Simulation summary

compound & symmetry & system & method & result \\
\hline
Al3Y3AgCuZn & P-6 & at the lattice parameters of Mg3Y3AgCuZn & DFT-r2SCAN & average distance from each atom to its closest neighbor 2.861 Å; avg. NN distance at the Al site (12 neighbors) 3.126 Å \\
SnSi5N8 & Pm & +6.75% shear strain between [010] and [001] & DFT-HSE06 & average distance from each atom to its closest neighbor 1.744 Å; minimum first-shell distance around Sn 1.924 Å; distance from Sn to its farthest first-shell neighbor 1.997 Å \\
HgI2 & C2/m & at the lattice parameters of CdI2 & rVV10 & average distance from each atom to its closest neighbor 3.077 Å; avg. NN distance at the Hg site (6 neighbors) 3.077 Å \\
La6AgAuO12 & C2/m & (001) biaxial strain, ε∥ = -4.5%, ε⊥ = 0 & DFT-HSE06 & average distance from each atom to its closest neighbor 2.125 Å; minimum first-shell distance around Ag 1.943 Å; distance from Ag to its farthest first-shell neighbor 1.943 Å \\